Simulation summary

A defect pair of Mg replacing Hf and S replacing O (Mg_Hf–S_O) in monoclinic hafnium oxide in P21/c (charge +1, spin 1/2, on the O site with 3 Hf at a mean 2.08 Å, about C1 symmetry, nucleus: O with 4 Hf at 2.12 to 2.37 Å, 3.14 Å from the atom with the most spin) was studied in HSE06 (remark: this charge is never the stable one), where its smallest-magnitude principal value of the ¹⁷O hyperfine tensor equals -1.91 MHz, its ¹⁷O HFC principal value Aii (second largest in magnitude) equals -1.94 MHz, its largest-magnitude principal value of the ¹⁷O hyperfine tensor equals -14.2 MHz and its core contribution to the ¹⁷O Fermi contact term equals 3.25 MHz.